{"compound": "Si5GeN8", "space_group": "Pm", "system": "C substituting for N (site 5 of 8), 1 in 16", "method": "DFT (PBEsol)", "total spin magnetic moment of the cell [Bohr magnetons]": 0.999, "largest local magnetic moment (spin contribution) [Bohr magnetons]": 0.341}
{"compound": "H-phase Ti2CS(11-20) surface", "system": "6.3 Å film", "method": "PET-OMat-S (machine-learned potential)", "surface formation energy [J m⁻²]": 2.16}